First-principles data

| Formula | Symmetry | Case | Method | Remark | Isotropic hyperfine coupling constant of ¹⁷⁷Hf [MHz] | Dipolar ¹⁷⁷Hf hyperfine coupling constant T (A∥ = a$_{iso}$ + 2T) [MHz] |
|---|---|---|---|---|---|---|
| o-hafnium dioxide | Pca2$_{1}$, No. 29 | aluminum-for-hafnium substitution (Al$_{Hf}$), charge 0, spin 1/2, about C1 symmetry, nucleus: Hf with 7 O at 2.04 to 2.27 Å, 3.69 Å from the atom with the most spin | PBEsol on HSE06 geometries | a lower, rearranged state exists; the electron may be partly the host's own; the isotropic part lacks core polarization | -6.24 | 0.10 |
| tetragonal hafnium orthosilicate | I4$_{1}$/amd, No. 141 | silicon-site vacancy (V$_{Si}$), charge -3, spin 1/2, about Cs symmetry, nucleus: Hf with 8 O at 2.05 to 2.26 Å, 2.05 Å from the atom with the most spin | PBEsol on HSE06 geometries | this charge is never the stable one; the isotropic part lacks core polarization | -7.21 | 2.47 |
| monoclinic hafnium zirconate | Pc, No. 7 | magnesium-for-hafnium substitution (Mg$_{Hf}$), polar orthorhombic phase, Hf and Zr in alternate (001) planes, charge -1, spin 1/2, about C1 symmetry, nucleus: Hf with 7 O at 2.03 to 2.26 Å, 2.26 Å from the atom with the most spin | DD-PBE0 on HSE06 geometries | the isotropic part lacks core polarization | -15.0 | -0.65 |